r2SCAN meta-GGA gives La8Rh2Ir3 (C2/m) an electrons per atom (filled shells, Ir 5d) of 8.0 and a band centre from the Fermi level (filled shells, Ir 5d) of -2.79 eV.

r2SCAN meta-GGA gives La$_2$Rh$_4$ZnSn$_3$ (P$\bar{4}$m2) an electrons per atom (filled shells, Zn 3d) of 10, a band centre from the Fermi level (filled shells, Zn 3d) of -7.21 eV, an electrons per atom (filled shells, Sn 5s) of 1.3, a band centre from the Fermi level (filled shells, Sn 5s) of -8.00 eV, an electrons per atom (filled shells, Sn 5p) of 2.7 and a band centre from the Fermi level (filled shells, Sn 5p) of -3.06 eV.

r²SCAN+rVV10 predicts that Tl$_2$TiBr$_5$Cl (I4mm) has an electrons per atom (filled shells, Tl 6s) of 2.0, a band centre from the valence band top (filled shells, Tl 6s) of -3.46 eV, an electrons per atom (filled shells, Tl 6p) of 0.7, an electrons per atom (filled shells, Ti 3d) of 2.5, an electrons per atom (filled shells, Br 4p) of 5.3 and a band centre from the valence band top (filled shells, Br 4p) of -1.68 eV.

r2SCAN meta-GGA gives CaIrZnGe$_2$ (I$\bar{4}$m2) an electrons per atom (filled shells, Ir 5d) of 8.3, a band centre from the Fermi level (filled shells, Ir 5d) of -2.83 eV, an electrons per atom (filled shells, Zn 3d) of 9.9, a band centre from the Fermi level (filled shells, Zn 3d) of -7.85 eV, an electrons per atom (filled shells, Ge 4s) of 1.5 and a band centre from the Fermi level (filled shells, Ge 4s) of -9.39 eV.